Computed values

## Ca<sub>0.7</sub>Ga<sub>0.3</sub>O<sub>0.99</sub>N<sub>0.11</sub> in contact with Ge
r2SCAN with hybrid band edges results
remark: a learned potential made the glass; this method failed its lab check
ΔE<sub>c</sub> (Ca<sub>0.7</sub>Ga<sub>0.3</sub>O<sub>0.99</sub>N<sub>0.11</sub> minus Ge): 1.642 eV
ΔE<sub>v</sub> (barrier for holes from Ge into Ca<sub>0.7</sub>Ga<sub>0.3</sub>O<sub>0.99</sub>N<sub>0.11</sub>): 2.074 eV

## interface between CoSi<sub>2</sub> and 6H-SiC(000-1)
r2SCAN with HSE06 band edges results
remark: this method failed its lab check
E<sub>c</sub> − E<sub>F</sub> at the interface: 1.12 eV
E<sub>F</sub> − E<sub>v</sub> at the interface: 1.79 eV
experiment: CoSi2 on SiC (6H): Schottky barrier for electrons = 1.05 eV (n-type, annealed at 500-900 C, C-V), Schottky barrier for holes = 1.9 eV (p-type, annealed at 500-900 C, C-V)

## interface between Ni<sub>2</sub>In<sub>3</sub> and GaN(0001)
r2SCAN with HSE06 band edges results
remark: this method failed its lab check
E<sub>c</sub> − E<sub>F</sub> at the interface: 0.81 eV
E<sub>F</sub> − E<sub>v</sub> at the interface: 2.34 eV

## film of Pm-3m ZrRu(110) on P-4m2 Ga<sub>2</sub>AsP(100) [zincblende (110)]
r2SCAN+rVV10 with HSE06 band edges results
remark: this method failed a lab check: a barrier's change between two metals on one substrate
E<sub>c</sub> − E<sub>F</sub> at the interface: 0.81 eV
E<sub>F</sub> − E<sub>v</sub> at the interface: 0.95 eV

## interface between RuAl and CdS(10-10)
r2SCAN with HSE06 band edges results
remark: this method failed a lab check: a barrier's change between two contacts on one III–V crystal; this method failed a lab check: a barrier's change between two nitrides or other such compounds on Si or Ge
E<sub>c</sub> − E<sub>F</sub> at the interface: 0.25 eV
E<sub>F</sub> − E<sub>v</sub> at the interface: 1.91 eV

## Pm-3m RuAl(110) on Pmn21 Cu3PSe4(010)
r2SCAN+rVV10 with HSE06 band edges results
remark: this method failed a lab check: a barrier's change between two metals on one substrate
E<sub>c</sub> − E<sub>F</sub> at the interface: 0.58 eV
E<sub>F</sub> − E<sub>v</sub> at the interface: 0.49 eV

## film of P6<sub>3</sub>/mmc AlTi<sub>4</sub>N<sub>3</sub>(0001) on P-3m1 La<sub>2</sub>O<sub>3</sub>(0001)
r2SCAN+rVV10 with HSE06 band edges results
remark: this method failed a lab check: a barrier's change between two metals on one substrate
E<sub>c</sub> − E<sub>F</sub> at the interface: 0.86 eV
E<sub>F</sub> − E<sub>v</sub> at the interface: 4.41 eV

## interface between ErPt<sub>3</sub> and Ge(001)
r2SCAN with HSE06 band edges results
remark: this method failed its lab check; 4f levels left out
E<sub>c</sub> − E<sub>F</sub> at the interface: 0.77 eV
E<sub>F</sub> − E<sub>v</sub> at the interface: -0.12 eV